Task: estimate the rev-vdW-DF2//r2SCAN+rVV10 result for the clean Ru(10-10) surface after uptake of 2.2 O atoms/nm² (0.92 nm² cell) (remark: r2SCAN+rVV10 missed its lab check on level shifts; r2SCAN+rVV10's magnetism here may be an artefact).
Answer: electronic work function 5.30 eV and ΔWF vs. unmodified surface 0.29 eV

Q: What does r²SCAN give for the Re_Si defect in beta-Si3N4 in P6_3/m (net spin 1 μB at charge +2 and 2 μB at charge +1)?
A: The total mass-weighted distortion ΔQ (+2/+1) is 1.93 amu^½ Å and the ΔR_max between charge states +2 and +1 is 0.12 angstrom.

Task: estimate the rev-vdW-DF2 on r2SCAN+rVV10 geometries result for the reaction Si-O + H2O → Si-OH + H-O of one molecule with one Si-O bond in non-crystalline Si2N2O (at one 1.63 Å bond picked for a low transition state, with the attacked Si bonded to 3 O and 1 N, and the leaving O to 2 Si at an angle of 120° to the bond) (remark: the same calculation in r2SCAN+rVV10 missed its lab check on reaction energies; a learned potential made the glass; the attacked bond doesn't fully break).
Answer: net reaction energy E_rxn (reference: molecule in vacuum and empty glass matrix, negative values favorable) -0.61 eV

Q: What does RPBE//rev-vdW-DF2 give for the (131) surface of ScSi in Cmcm (outer planes as cut: Sc/Si/Si/Sc at depths of 0.0/0.3/0.4/0.7 Å, axes: 4.0 × 9.9 × 3.7 Å) (remark: not checked against measurements)?
A: The E_vac − E_F is 3.41 eV.